Computed values

Calculations on a vacancy–Lu defect pair (VO–LuHf) in baddeleyite-type HfO2 (charge -1, on the O site with 4 Hf at 2.14 to 2.25 Å, atom: Lu with 6 O at 2.14 to 2.29 Å, part of the defect) with HSE06 ΔSCF on r²SCAN geometries (remark: such values missed their lab check, which had only other elements) yield a Lu 4d core-level binding energy shift relative to substitutional Lu on the Hf site in charge state -1 of -0.16 eV.